DFT results

| formula | space group | system | theory | remark | result | observed |
|---|---|---|---|---|---|---|
| hexagonal close-packed Pb(0001) surface | - | 8.7-Å-thick slab | GGA-PBEsol | - | surface energy 0.43 J m-2 | Pb (fcc, Fm-3m): mean surface energy 0.61 J/m² (best value, extrapolated to 0 K) |
| SnSi5C6 | P3m1 | - | HSE06 | - | calculated widest DOS gap near the Fermi level EF 1.541 eV; calculated HOMO-LUMO gap 1.541 eV | - |
| cubic Al4Sb3P | P-43m | neutral antimony self-interstitial (Sb_i), 32 atoms/cell | LDA | doubtful | net μ_spin per cell 0.247 Bohr magnetons; highest spin magnetic moment among all atomic sites 0.031 Bohr magnetons | - |
| CdI2-type MgI2 | - | 2D sheet, 2-layer-thick film | LDA | - | orientationally averaged effective hole mass (harmonic average) 1.190 m_0 | - |
| monoclinic AgPS3(010) surface | C2/m | 6.7-Å-thick slab | GGA-PBEsol | - | surface energy 0.20 J m-2 | - |
| zinc-blende BiGa | F-43m | - | PET-MAD-S 1.6 (machine-learned potential) | - | atomic volume 32.1 Å³/atom | - |
| orthorhombic PtZrSi(001) surface | Pnma | 15.1-Å-thick slab | GGA-PBEsol | - | average nearest-neighbor distance 2.554 Å; film thickness measured between the outermost atomic centers 13.73 Å; closest atom–atom distance 2.410 Å | - |
| orthorhombic HgMgF4 | Cmmm | neutral fluorine-site vacancy (V_F) (2-fold site), -0.8% equibiaxial strain parallel to (100) ({110} of the underlying tetragonal lattice), 24-atom simulation cell, pure elements as reservoirs | GGA-PBE | - | E_form 3.45 eV | - |
| trigonal Sn8Ge4Pb3Si | P3m1 | - | r2SCAN+rVV10 | doubtful: it includes the strain energy of another functional's geometry | E_mix (ref. Sn2GeSi and Sn2GePb, both P3m1) -5.318 meV per atom | - |
| stishovite (SiO2) | P42/mnm | (100) surface, 10.6 Å film | RPBE | doubtful: it includes the strain energy of another functional's geometry | surface energy 0.70 J m-2 | SiO2 (amorphous): mean surface energy 0.26 J/m² (siloxane (Si-O-Si) surface) |
| trigonal Zn2CdSeTe2(11-20) surface | P3m1 | 6.4-Å-thick slab | HSE06 | - | ionisation energy 5.91 eV | - |
| cubic Tc(001) surface | Fm-3m | 7.7-Å-thick slab | GGA-PBE | - | density of states within about 0.2 eV of the Fermi energy 1.280 states/eV per atom | - |
| tetragonal GaPSe4(100) surface | I-4 | 6.0-Å-thick slab | revPBE | - | electron affinity χ 3.76 eV | - |
| tetragonal Ag2MgSiS4 | I-4 | neutral silicon-on-sulfur antisite (Si_S), 32 atoms/cell | GGA-PBE | - | net μ_spin per cell 2 Bohr magnetons; highest spin magnetic moment among all atomic sites 0.909 Bohr magnetons | - |
| VRu2IrO8 | Pm | - | r²SCAN | - | magnetic moment 0.06 μB/atom | - |
| chalcopyrite InCuS2(110) surface | - | 3.9-Å-thick slab | PET-OMAD-S (machine-learned potential) | - | surface energy 0.40 J m-2 | - |
| GaSb | P3m1 | neutral Ga vacancy, 36-atom cell | GGA-PBEsol | - | mean outward relaxation of the nearest neighbours around the defect -0.318 Å; maximum atomic displacement in the host lattice 0.422 Å | - |
| Janus SnSSe | P3m1 | 2D sheet, 2-layer-thick film | HSE06@PBE | doubtful | ionisation energy 6.83 eV | - |
| rhombohedral CaK2C2O6 | R-3m | - | HSE06 | - | calculated widest DOS gap near the Fermi level EF 6.162 eV; calculated HOMO-LUMO gap 6.162 eV | - |
| orthorhombic Ti4CN3 | Cmmm | neutral titanium-site vacancy (V_Ti) (next to 2 C and 4 N), 32 atoms/cell | GGA-PBE | - | density of states within about 0.4 eV of the Fermi energy 0.308 states/eV per atom | - |
| PdNiGeSi | Pmn21 | - | GGA-PBE | - | atomic volume 14.5 Å³/atom | - |
| rhombohedral Ti2SrBaO6 | R3m | chlorine atom occupying an oxygen lattice site (Cl_O) (6-fold site), 1-in-18 replacement | r2SCAN+rVV10 | - | substitutional energy 3.22 eV | - |
| rhombohedral Ga5PAs2Sb2 | R3m | - | PET-OMat-S (machine-learned potential) | - | ΔEf -0.22 eV atom⁻¹ | - |
| VO2(R) | - | (001) facet, 4.2-Å-thick slab | LDA | - | magnetic moment 0.11 μB/atom | - |
| monoclinic CdMgCl4 | C2/m | 2D sheet, 1L nanosheet | HSE06@PBE | - | ionisation energy 8.86 eV | - |
| Si3C2 | R3m | B substituting for C (site 4 of 4), 6.25% B | rSCAN | - | density of states within about 0.4 eV of the Fermi energy 0.166 states/eV per atom | - |
| SnPbSeTe | I-4m2 | - | LDA | - | ΔEf -0.36 eV atom⁻¹ | - |
| tetragonal BiY2O2 | I4/mmm | ε_biaxial = -0.75%, strain plane (001) in the ordered-cell basis | GGA-PBE | - | density of states within about 0.4 eV of the Fermi energy 0.118 states/eV per atom | - |
| Al3Ta | - | (100) thin film, around 8 angstroms thick, outermost aluminum swapped out for palladium | GGA-PBEsol | - | density of states within about 0.2 eV of the Fermi energy 0.842 states/eV per atom | - |
| PbSn4Ge3Se8 | - | 2D sheet | HSEsol | doubtful | ionisation energy 4.93 eV | - |
| γ-CuI(110) surface | - | 14.7-Å-thick slab | HSE03 | - | electron affinity χ 2.78 eV | CuI (F-43m): electron affinity 3 eV |
| tetragonal RuTiSr2O6 | P4/mmm | neutral oxygen-site vacancy (V_O) (next to 2 Ru), 30-atom supercell, elemental reference states | GGA-PBE | - | E_form 4.00 eV | - |